Calculated properties

Formula, Symmetry, Functional, Hole effective density of states (Nv) at room temperature [cm⁻³], Energy offset ΔE to the next same-spin valence band [eV], Energy separation between the spin-up and spin-down valence-band maxima [eV]
Fr₂LiCrF₆, P3̄m1, r²SCAN+U, 1.5e+21, 0.00, 2.23
Na₄In₃RuO₈, R3̄m, r²SCAN, 3.9e+20, 0.10, 0.39
NaMn(SO₄)₂, P1̄, r²SCAN+U, 5.6e+19, 0.58, 0.59
NaMg₂VF₈, Cmmm, r²SCAN+U, 1.4e+21, 0.00, 2.68
GdAg₃Cl₆, C2, r²SCAN+rVV10, 6.1e+20, 0.05, 0.00
K2CoBr2F2, C2/m, r²SCAN+U, 3.1e+20, 0.45, 0.11
Tl₃VF₆, R3̄m, r²SCAN+U, 2.9e+21, 0.00, 2.02
Ag₅CrBr₈, Cmmm, r²SCAN+U+rVV10, 2.5e+19, 0.01, 0.05
K₃NaCr₂Cl₉, P3̄m1, r²SCAN+U+rVV10, 4.9e+19, 1.60, 2.04
GaCrV2O6, R3, r²SCAN+U, 6.2e+20, 0.00, 1.20
Cs₂NaVCl₆, Fm3̄m, r²SCAN+U+rVV10, 4e+20, 0.04, 0.79
CuMnV₄O₁₂, C2, r²SCAN+U, 1e+21, 0.44, 1.36
Fr₃AmSb₂O₆, P3̄m1, r²SCAN, 8.5e+20, 0.00, 1.49
K₂LiNp₃S₈, P1, r²SCAN+rVV10, 9.7e+19, 0.01, 0.76
AgVI₃, R3̄, r²SCAN+U+rVV10, 2.2e+20, 0.01, 0.64
Ni₄O(PO₄)₂, P2₁/c, r²SCAN+U, 2.5e+20, 0.00, 0.11